Simulation summary

MgRh2AgB [P4/mmm]; PBEsol+DMFT; maximum long-time d-shell magnetic moment in the paramagnetic phase 0.011 μB; largest equal-time local magnetic moment of any d shell 1.125 μB; mass enhancement m*/m 1.082